First-principles data

r²SCAN predicts that hafnium on the indium site (6-fold site) in rhombohedral In3Se4 in R-3m (1-in-12 replacement) (remark: doubtful: it includes the strain energy of another functional's geometry) has a substitution energy E_sub of -0.92 eV.
DD-r²SCANH gives monoclinic ordered Cs1.5Rb0.5CuP in Pm a computed widest band gap in the vicinity of the Fermi level of 1.889 eV and a computed HOMO-LUMO gap of 1.889 eV.
r²SCAN gives a (010) film of Sc3In2Se6 (about 12 Å thick (on the ordered crystal's own axes)) a DOS within ~0.2 eV of EF of 0.228 states/eV per atom.
HSE06 gives a neutral indium antisite on the gold site in tetragonal InAuNi2 in P4/mmm (32-atom supercell, referenced to the pure elements) (remark: doubtful: it includes the strain energy of another functional's geometry) an energy of formation of -0.12 eV.
rVV10 predicts that orthorhombic VMo3Te8 in Pmm2 has a DOS within ~0.4 eV of EF of 0.397 states/eV per atom, a spin polarization near the Fermi level of -11.88 % and a maximum spin magnetic moment on a single atom of 0.699 μB.
HISS predicts that a neutral gallium vacancy (4-fold site) in tetragonal ordered LaAg2In0.5Ga1.5 in P-4m2 (supercell of 30 atoms) has a DOS within ~0.4 eV of EF of 0.495 states/eV per atom.
HSE06+D3 gives a sheet of SiTe in Cmc21 (2 layers) a CBM depth below vacuum of 3.72 eV.
mBEEF gives a neutral Zr vacancy (site 1 of 2) in HfZr2TaN4 in P3m1 (32-atom cell) a DOS within ~0.4 eV of EF of 0.221 states/eV per atom.
rMS-RPBEl predicts that trigonal Sc2S3 in P-3m1 has an electron effective mass m* of 0.73 m_0.
r²SCAN gives an orthorhombic ordered GaP0.2As0.6Sb0.2(010) slab in Imm2 (6.1 Å thick) an ionization potential (IP) of 4.92 eV.
PBEsol predicts that a monoclinic PdIrSi2(110) slab in P21/m (8.8 Å thick) has a DOS within ~0.2 eV of EF of 0.452 states/eV per atom.
MACE-MPA-0 (machine-learned potential) predicts that bromine on the sulfur site (site 1 of 2) in 4H-ZnS (1-in-16 replacement) has a substitution energy E_sub of 0.41 eV.
r²SCAN gives a freestanding sheet of CaFAt a CBM depth below vacuum of 2.08 eV.
r²SCAN gives a monoclinic TiScLa2O6(010) slab in P21/c (11.3 Å thick) an ionization potential (IP) of 2.83 eV.
LDA predicts that tin on the ruthenium site (site 2 of 2) in 6H-RuBaO3 (1-in-6 replacement) (remark: doubtful: it includes the strain energy of another functional's geometry) has a substitution energy E_sub of -1.18 eV.
HSE06 predicts that tantalum on the molybdenum site in a sheet of MgTeMoO6 (1-in-4 replacement) has a computed widest band gap in the vicinity of the Fermi level of 2.582 eV, a computed HOMO-LUMO gap of 1.023 eV, a total spin magnetic moment of the cell of 1 μB and a maximum spin magnetic moment on a single atom of 0.220 μB.
PBEsol+SOC predicts that sodium on the calcium site in pyrochlore Nb2Ca2O7 (1-in-8 replacement) has a total spin magnetic moment of the cell of 0.998 μB, a maximum spin magnetic moment on a single atom of 0.306 μB and a maximum absolute site-resolved orbital moment m_orb of 0.010 μB.
rVV10 predicts that TeBiCl in Cmc21 has an average volume per atom of 33.6 Å³ per atom.
SCAN+rVV10 gives yttrium on the magnesium site in NiAs-type MgTe in P63/mmc (1-in-18 replacement) (remark: doubtful: it includes the strain energy of another functional's geometry) a substitution energy E_sub of -0.77 eV.
PET-MAD-S 1.6 (machine-learned potential) gives an orthorhombic Sn2Lu(001) slab in Cmcm (4.3 Å thick) a specific surface energy of 0.83 J/m^2.
HSEsol gives neutral interstitial boron in trigonal Zn15Rh in P312 (supercell of 48 atoms) a DOS within ~0.4 eV of EF of 0.179 states/eV per atom.
r²SCAN+D3(BJ) predicts that a neutral palladium vacancy in monoclinic PdF5 in C2/c (36-atom cell, Pd-rich growth conditions) has an energy of formation of 6.71 eV.
MACE-MPA-0 (machine-learned potential) predicts that the (11-20) surface of Zr2VC in P63/mmc (8.0 Å film) (remark: doubtful: the cell, or its vacuum, may be too small for this result) has a specific surface energy of 1.47 J/m^2.
r²SCAN predicts that bismuth on the silicon site in thortveitite (Sc2Si2O7) in C2/m (1-in-8 replacement) has a substitution energy E_sub of 8.61 eV.